At the SCAN level, InAl₅N₆ in P3m1 (at 15 GPa) shows a volume of 10.4 Å³/atom. According to PBE+D3(BJ), HfTiS₄ in P2/m (at 1 GPa) has a volume of 19.3 Å³/atom.